First-principles data

HSE06 gives AgCdInPo₃ (Cm) a calculated electronic band gap of 0.00 eV.